crystal  space group  system  theory  remark  result
3C-SiC  F-43m  C on Si's site next to C on Si's site, in its lowest form at each charge  DD-r²SCAN  the pair may not be bound; not checked against measurements  lowest principal value of the elastic dipole (positive if it expands the crystal) (charge 0) -28.9 eV; middle principal value of the elastic dipole (positive if it expands the crystal) (charge 0) -28.5 eV; highest principal value of the elastic dipole (positive if it expands the crystal) (charge 0) -27.1 eV
monoclinic ZrO2  P21/c  Cl on O's site next to Y on Zr's site, in its lowest form at each charge  DFT-HSE06  not checked against measurements  lowest principal value of the elastic dipole (positive if it expands the crystal) (charge 0) 4.4 eV; middle principal value of the elastic dipole (positive if it expands the crystal) (charge 0) 13.4 eV; highest principal value of the elastic dipole (positive if it expands the crystal) (charge 0) 30.2 eV
α-Al2O3  -  Ga-O pair (Ga_Al–O_i), global-minimum configuration found for each charge state  DD-r²SCAN  not checked against measurements  lowest principal value of the elastic dipole (positive if it expands the crystal) (charge -2, Fermi level at the valence band top) 6.1 eV; middle principal value of the elastic dipole (positive if it expands the crystal) (charge -2, Fermi level at the valence band top) 31.5 eV; highest principal value of the elastic dipole (positive if it expands the crystal) (charge -2, Fermi level at the valence band top) 33.8 eV
wurtzite AlN  P63mc  Y on Al's site next to Zn on Al's site, in its lowest form at each charge  DD-r²SCAN  not checked against measurements  lowest principal value of the elastic dipole (positive if it expands the crystal) (charge +1, Fermi level at the valence band top) 19.2 eV; middle principal value of the elastic dipole (positive if it expands the crystal) (charge +1, Fermi level at the valence band top) 23.3 eV; highest principal value of the elastic dipole (positive if it expands the crystal) (charge +1, Fermi level at the valence band top) 25.0 eV
HfSiO4  I4_1/amd, No. 141  F-P pair (F_O–P_Si), global-minimum configuration found for each charge state  DFT-r2SCAN  the pair may not be bound; not checked against measurements  lowest principal value of the elastic dipole (positive if it expands the crystal) (charge +2, Fermi level at the valence band top) -0.5 eV; middle principal value of the elastic dipole (positive if it expands the crystal) (charge +2, Fermi level at the valence band top) 0.4 eV; highest principal value of the elastic dipole (positive if it expands the crystal) (charge +2, Fermi level at the valence band top) 4.7 eV
hexagonal La2O3  P-3m1  Y on La's site next to Y on La's site, in its lowest form at each charge  DFT-HSE06  the supercell may bias an open shell's anisotropy; not checked against measurements  lowest principal value of the elastic dipole (positive if it expands the crystal) (charge -1, Fermi level at the valence band top) -8.9 eV; middle principal value of the elastic dipole (positive if it expands the crystal) (charge -1, Fermi level at the valence band top) -8.1 eV; highest principal value of the elastic dipole (positive if it expands the crystal) (charge -1, Fermi level at the valence band top) -6.9 eV
HfO2  Pca2_1, No. 29  N-N pair (N_O–N_O), global-minimum configuration found for each charge state  DD-r²SCAN  the spin is unsure; a doubtful electronic state; not checked against measurements  lowest principal value of the elastic dipole (positive if it expands the crystal) (charge +2, Fermi level at the valence band top) 4.4 eV; middle principal value of the elastic dipole (positive if it expands the crystal) (charge +2, Fermi level at the valence band top) 8.8 eV; highest principal value of the elastic dipole (positive if it expands the crystal) (charge +2, Fermi level at the valence band top) 17.5 eV
diamond cubic Si  -  Pt-Na pair (Pt_Si–Na_i), global-minimum configuration found for each charge state  DFT-r2SCAN  the spin is unsure  lowest principal value of the elastic dipole (positive if it expands the crystal) (charge 0) 1.3 eV; middle principal value of the elastic dipole (positive if it expands the crystal) (charge 0) 8.1 eV; highest principal value of the elastic dipole (positive if it expands the crystal) (charge 0) 14.3 eV